Computed values

DFT (r2SCAN) predicts that the (101) surface of intermetallic YRhIr [#74] (a half layer of Ir termination above Y) has a workfunction of 3.10 eV.
DFT (r2SCAN) predicts that the (010) surface of intermetallic Mg8AgZn2 [#12] (Mg8AgZn2 termination above Mg8AgZn2) has a workfunction of 3.89 eV.